{"compound": "N atom adsorbed on Ir(111) at a NH precoverage of 3.9 nm⁻²", "system": "1.03 nm² cell", "method": "rev-vdW-DF2", "remark": "this method missed its lab check on clean surfaces; the layer rearranges into a lower form than its reference; the search may have missed a lower arrangement of the layer", "formation energy (against NH3(g) and H2(g)) [eV]": 0.76, "change in adsorption energy from the clean surface (positive if weaker) [eV]": 0.27}
{"compound": "ruthenium aluminide (RuAl)", "space_group": "Pm-3m, #221", "system": "substitutional Fe on the Al site at the [001](110) unstable stacking fault", "method": "r2SCAN", "remark": "this method probably overstates the magnetism", "magnetic moment of Fe (on the site nearest the fault plane) [μB]": 3.17, "magnetic moment of Fe (far from the fault) [μB]": 2.79}
{"compound": "an isolated pair of neutral Mg and Cs atoms", "system": "lowest electronic state found, relative to the separate atoms", "method": "scalar-relativistic PBE0", "remark": "not checked against measurements", "interaction energy (1.8 Å apart) [eV]": 10.67, "interaction energy (2 Å apart) [eV]": 6.273, "interaction energy (2.2 Å apart) [eV]": 3.865, "interaction energy (2.4 Å apart) [eV]": 2.452, "interaction energy (2.6 Å apart) [eV]": 1.575, "interaction energy (2.8 Å apart) [eV]": 1.022}
{"compound": "(111) surface of platinum carrying 3.7 O per nm² on the terrace", "system": "etch step *PtO + *O → PtO2(g) (the Pt is an adatom, and takes O from the terrace), 1.07 nm² cell", "method": "transition-state theory on RPBE//r2SCAN+rVV10", "remark": "not checked against measurements; its electronic state is in doubt; the path was followed in a higher electronic state; the products lie above the transition state", "log10 of the rate constant of crossing the barrier in s⁻¹ (25 °C)": 4.4, "log10 of the rate constant of crossing the barrier in s⁻¹ (250 °C)": 8.2, "log10 of the rate constant of crossing the barrier in s⁻¹ (600 °C)": 10.2}
{"compound": "CoSi2", "space_group": "Fm-3m", "system": "Mo migration by the vacancy mechanism, on Co's site, paired with a vacancy of Co", "method": "RPBE on r2SCAN geometries", "remark": "the same calculation in r2SCAN missed its lab check; a structure wasn't relaxed in its final electronic state; an upper bound", "activation energy of diffusion at a fixed vacancy concentration [eV]": 1.43}
{"compound": "hydroxylated HfO2 (monoclinic) (-111), 2.3 terminal + 2.3 bridging OH/nm^2", "system": "reaction O-H* + Zr(NMe2)4 → O-Zr(NMe2)3* + HNMe2 (first ligand exchange), 1.31 nm² cell", "method": "r2SCAN+rVV10", "length of the new Zr-O bond in the product [Å]": 1.93}
{"compound": "(Mg, Zr)-codoped w-AlN with Mg on 4.17% and Zr on 4.17% of cation sites", "system": "stress-free, one quasi-random Al44Mg2Zr2N48 cell", "method": "r2SCAN+rVV10", "static permittivity perpendicular to c (at fixed strain)": 8.13, "static permittivity along c (at fixed strain)": 9.97}
{"compound": "α-aluminum oxide", "system": "selenium at the oxygen position, net spin 1 μB at charge +5 and 0 μB at charge +4", "method": "r2SCAN", "remark": "it has rearranged away from the named sites; an unsure charge correction; this method missed its lab check", "transition level above valence band (+5/+4) [eV]": 0.37, "transition level below conduction band (+5/+4) [eV]": 6.78}
{"compound": "bare Ge(100) with tilted surface dimers in a p(2×2) arrangement", "system": "etch step CHF3(g) → CHF2 (on 1 Ge) + F (on 1 Ge) (CHF3 breaking its C-F bond), 1.28 nm² cell", "method": "rev-vdW-DF2//r2SCAN+rVV10", "remark": "not checked against measurements", "activation barrier (from the adsorbed state) [eV]": 1.03, "transition-state energy (relative to the separated reactants) [eV]": 0.84, "reverse barrier [eV]": 1.92, "overall barrier (largest rise from any state to a later one) [eV]": 1.03}
{"compound": "glassy Ga2O3", "system": "Ga atom (bonded to 4 O; 2.85 Å from the defect) at an O vacancy holding two H (charge 0; as two H on metals; the missing O was bonded to 4 Ga; nearest metals Ga at 1.8 Å, Ga at 2.1 Å, Ga at 2.2 Å, Ga at 2.3 Å and Ga at 3.2 Å)", "method": "HSE06 on r2SCAN geometries", "remark": "such values missed their lab check; a learned potential made the glass", "quadrupole coupling C_Q of ⁷¹Ga [MHz]": -21.6}
{"compound": "N occupying the oxygen site in underdense a-InGaZnO4 (ρ = 5.24 g cm⁻³)", "system": "at an O site originally bonded to Ga at 1.82 Å, Ga at 1.89 Å, Zn at 2.03 Å, Fermi level at the conduction band minimum, against ½N2 and ½O2", "method": "DD-PBE0", "remark": "a learned potential made the glass; not checked against measurements, and a related check on crystals missed; a single hole may be bound too weakly; one site in one model", "formation energy (charge 0) [eV]": 4.70}
{"compound": "intermediate in the gas-phase ligand-exchange reaction MoOCl4 + Al(C2H5)3 → MoO(C2H5)Cl3 + Al(C2H5)2Cl", "system": "singlet, with both the old and the new bonds, off the path", "method": "r2SCAN-D4//ωB97X-D3(BJ)", "remark": "not checked against measurements", "enthalpy at 298 K relative to the separated reactants [kJ/mol]": -49.4}
{"compound": "(110) surface of tungsten carrying 3.5 Cl per nm² on the terrace", "system": "etch step *WOCl2 + *Cl → WOCl3(g) (the W is an adatom, and takes Cl from the terrace), 1.13 nm² cell", "method": "rev-vdW-DF2//r2SCAN+rVV10", "remark": "not checked against measurements; the open-shell product is less sure", "reaction energy (to the separated products) [eV]": 5.40}
{"compound": "decomposition SiHF3* → SiHF2* + F* over MnP-structured RhSi (011), Si termination, axes b < a < c", "method": "r2SCAN+rVV10//rev-vdW-DF2", "remark": "not checked against measurements", "reaction energy (each species adsorbed separately) [eV]": -1.22}
{"compound": "aqueous conversion of [Fe(OH)3(H2O)3] (distorted octahedral, sextet) to [Fe(OH)3(H2O)2] (trigonal bipyramidal, sextet)", "system": "balanced by liquid water", "method": "r2SCAN-D4/SMD//B3LYP-D4 with no outer waters", "remark": "not checked against measurements", "standard Gibbs energy change at 25 °C [kJ/mol]": -10.3}
{"compound": "the reaction MoO2I2* → MoO2I* + I* on Mo(110) precovered with 8.9 C per nm²", "system": "1.12 nm² cell", "method": "RPBE//rev-vdW-DF2", "remark": "this method puts whole depositions too far uphill; the surface itself rearranges; the layer rearranges into a higher form than its reference, and a lower one may exist; it may split as it lands; the layer has a lower arrangement that the search missed; may include a further rebuilding of the surface; the products may have a lower form, or attract", "reaction energy (each species adsorbed separately) [eV]": 0.04}
{"compound": "clean (0001) facet of Ru", "system": "reaction Hf(MeCp)2Me(OMe) → Hf(MeCp)2(OMe)* + Me* (Hf(MeCp)2Me(OMe) = methoxo(methyl)bis(methylcyclopentadienyl)hafnium) at a full inhibitor layer of butanal (bound by butanal → C4H7O* + ½ H2; 3.8 per nm²), 1.57 nm² cell, gas at 10 Pa", "method": "transition-state theory on r2SCAN+rVV10", "remark": "not checked against measurements; a product has no bond to the surface, and might desorb; the product can fall back, so it assumes a further step that takes 1 s; with estimated vibrations", "log10 of the net rate per site in s⁻¹, ignoring competing reactions (150 °C)": -16.1, "log10 of the net rate per site in s⁻¹, ignoring competing reactions (250 °C)": -16.4, "log10 of the net rate per site in s⁻¹, ignoring competing reactions (350 °C)": -16.6}
{"compound": "low-cristobalite SiO2 (101) facet terminated by single silanols at 4.9/nm²", "system": "Si atom (in Cl2Si; bonded to 2 Cl, and to O of the surface) of the adsorbed product of the step O-Si(nPr)Cl2* + H → O-SiCl2* + C3H8 (earlier: Si(nPr)Cl3 binds at O-H and loses Cl as HCl), coverage 0.61 per nm²", "method": "r2SCAN ΔSCF on r2SCAN+rVV10 geometries", "remark": "not checked against measurements; the product may have lower forms", "core-level Si 2p3/2 binding-energy shift (relative to Si bonded to C and 3 Cl in gaseous Si(nPr)Cl3) [eV]": -0.02, "initial-state part of the Si 2p3/2 shift (relative to Si bonded to C and 3 Cl in gaseous Si(nPr)Cl3) [eV]": 0.37, "final-state (screening) part of the Si 2p3/2 shift (relative to Si bonded to C and 3 Cl in gaseous Si(nPr)Cl3) [eV]": -0.39}
{"compound": "Cl-substituted 2H-MoSe2 (P63/mmc, 6.25% of the Se sublattice, 2.0×10²¹ dopants/cm³)", "system": "bulk layered crystal, periodic array of neutral dopants, at the undoped r2SCAN+rVV10 lattice, no spin-orbit coupling", "method": "r2SCAN on r2SCAN+rVV10 geometries", "remark": "the same calculation in HSE06 missed its lab check", "optical effective mass (undoped host with as many electrons in rigid bands) [m_e]": 0.781, "unscreened plasma energy (undoped host with as many electrons in rigid bands) [eV]": 1.89}
{"compound": "S substituting for one Si atom at a depth of 2.5 Å in Si-terminated tetragonal WSi2(112)", "method": "rev-vdW-DF2", "height of S above the clean surface's top atoms [Å]": -2.52, "displacement of S from the lattice site [Å]": 0.05, "distance from S to the nearest W [Å]": 2.53, "distance from S to the nearest Si [Å]": 2.63, "Bader charge of S [e]": -0.83, "largest displacement of a host atom [Å]": 0.19}
{"compound": "amorphous In-Ga-Zn oxide (In:Ga:Zn = 1:3:6)", "system": "Zn atom (with a share of the trapped electrons; neighbours O at 1.92, 2.17 and 2.19 Å; nearest metal Ga at 2.45 Å; 1.56 Å from the defect) at an O vacancy (charge 0; the missing O was bonded to 1 Ga and 2 Zn; nearest metals Zn at 1.6 Å, Ga at 1.6 Å, Zn at 2.2 Å, Zn at 2.6 Å and Ga at 3.3 Å)", "method": "HSE06 on r2SCAN geometries", "remark": "such values missed their lab check; a learned potential made the glass", "quadrupole coupling C_Q of ⁶⁷Zn [MHz]": -29.0, "field-gradient asymmetry η": 0.81}
{"compound": "H2O* + I* → HI* + OH* step on the (0001) surface of Co", "method": "r2SCAN+rVV10//rev-vdW-DF2", "remark": "the same calculation in rev-vdW-DF2 missed its lab check", "activation barrier from the separately adsorbed reactants [eV]": 1.58}
{"compound": "4H-SiC", "space_group": "P63mc", "system": "interstitial W, 4H polytype, charge +2, atom: Si with 3 C at 1.76 to 1.92 Å and 1 W at 2.24 Å, 2.2 Å from the defect", "method": "HSE06 ΔSCF on r2SCAN geometries", "remark": "such values missed their lab check; the frozen core may make Si's shifts 10 to 20% too large", "core-level Si 2p binding-energy shift (relative to the same site in the perfect crystal) [eV]": 1.12, "core-level Si 2p binding-energy shift (relative to the mean over Si's sites in the perfect crystal) [eV]": 1.14}
{"compound": "reaction Ru(chd)(CO)3* → Ru(cyclo[CH2CHCHCHCHCH])(CO)3* + H* on Ru/Si-terminated CsCl-type RuSi(110)", "system": "chd: 1,3-cyclohexadiene", "method": "harmonic transition-state theory on optB88-vdW//rev-vdW-DF2", "remark": "the same calculation in rev-vdW-DF2 missed its lab check on barriers; the barrier may be too low, as DFT didn't follow the whole path", "log10 of the forward rate constant in s⁻¹ (200 °C)": 4.5, "log10 of the forward rate constant in s⁻¹ (300 °C)": 6.1, "log10 of the forward rate constant in s⁻¹ (400 °C)": 7.2, "log10 of the backward rate constant in s⁻¹ (300 °C, per site at unit coverages)": -1.9, "log10 of the reaction probability per collision from the gas (300 °C)": -5.3}
{"compound": "(0001)-oriented wurtzite-type GaN between B-terminated ZrB2(0001) electrodes at zero bias", "system": "8 cation planes thick, AlB2-type ZrB2 strained to fit the film, abrupt single-domain model", "method": "LDA on r2SCAN+rVV10 geometries", "remark": "the same calculation in HSE06 missed its lab check; sensitive to the k-mesh; a band edge is near the Fermi level in r2SCAN+rVV10, so carriers may spill into the film; in GaN, electron barriers came out too high and hole barriers too low", "electron barrier (interface that the polarization points away from) [eV]": -0.01, "electron barrier (interface that the polarization points toward) [eV]": 1.21, "hole barrier (interface that the polarization points away from) [eV]": 1.95, "hole barrier (interface that the polarization points toward) [eV]": 0.73}
{"compound": "SnO2", "space_group": "P42/mnm", "system": "slip by [001] on (010), between atomic planes 0.92 Å apart", "method": "PBEsol on r2SCAN geometries", "remark": "not checked against measurements", "unstable stacking fault energy (relaxed only along the normal) [mJ/m²]": 3087}
{"compound": "bulk InF3", "space_group": "R-3c", "system": "etch reaction InF3(s) + 3 HNMe2(g) → In(NMe2)3(g) + 3 HF(g)", "method": "RPBE//r2SCAN+rVV10", "remark": "only r2SCAN+rVV10 has a lab check's verdict", "overall reaction energy per atom removed [eV]": 4.07}
{"compound": "aluminum antimonide (AlSb)", "system": "lanthanum at the aluminum position", "method": "r2SCAN+rVV10", "distance from the La atom to its nearest neighbour, Sb (charge +1) [Å]": 3.05, "displacement of the La atom from the lattice site (charge +1) [Å]": 1.15, "distance from the La atom to its nearest neighbour, Sb (charge 0) [Å]": 2.99, "displacement of the La atom from the lattice site (charge 0) [Å]": 1.54}
{"compound": "rhodium metal (Rh)", "space_group": "Fm-3m, #225", "system": "cleavage along the (110) plane, cut between atomic planes 1.34 Å apart", "method": "RPBE on rescaled r2SCAN geometries", "remark": "not checked against measurements; may be of another magnetic state", "relaxed work of separation (both faces together, in the 1×1 cell) [J/m²]": 4.33, "rigid work of separation (both faces together, unrelaxed) [J/m²]": 4.53, "peak traction (in rigid separation, estimated at r2SCAN's peak opening) [GPa]": 28.9}
{"compound": "bare monoclinic WO3(001)", "system": "ordered monolayer of the sulfonic acid C18H38O3S (R-SO3H → RSO3* + H*, R = octadecyl, H* on a surface anion)", "method": "BEEF-vdW on rev-vdW-DF2 geometries", "remark": "this kind of calculation missed its lab check; at one density or more, protons moved, so the layer isn't quite the equation's product", "packing density with the lowest energy per molecule (out of 1.84 and 3.69) [molecules/nm²]": 3.69}
{"compound": "pentatungsten trisilicide (W5Si3)", "space_group": "I4/mcm, #140", "system": "silicon antisite on the tungsten site, the 4b W site", "method": "PBEsol + defect scattering theory", "remark": "not checked against measurements; spin-orbit coupling would change it", "residual resistivity in the dilute limit (averaged over directions) [μΩ cm per at.%]": 30.1}
{"compound": "amorphous In-Ga-Zn oxide (In:Ga:Zn = 1:3:2)", "system": "O atom (neighbours Ga at 1.85 Å (which has 4 O), Ga at 1.88 Å (4 O), In at 2.12 Å (5 O); 2.57 Å from the defect) at an O vacancy (charge 0; the missing O was bonded to 1 In, 1 Ga and 1 Zn; nearest metals Zn at 1.5 Å, Ga at 1.6 Å, In at 2.5 Å, Ga at 3.1 Å and Ga at 3.1 Å)", "method": "r2SCAN ΔSCF", "remark": "not checked against measurements; a learned potential made the glass", "core-level O 1s binding-energy shift (relative to its element's mean in the defect-free film) [eV]": 0.60}